DFT results

compound & space group & case & functional & theoretical band gap [eV] & experiment \\
\hline
TlInGeCl3I3 & R3m & -3% biaxial strain in the (0001) plane & TASK & 0.26 & - \\
S & P3$_1$21 & - & DFT (r2SCAN) & 1.53 & S (orthorhombic, Fddd): band gap 2.6 eV \\
Zr$_3$Si$_3$N$_8$ & R3 & at the lattice parameters of Zr$_3$Ge$_3$N$_8$ & BLYP & 2.01 & - \\
cubic pyrochlore Y$_2$Ge$_2$O$_7$ & - & uniaxial [111] strain of +2.4% & DFT (r2SCAN) & 3.88 & - \\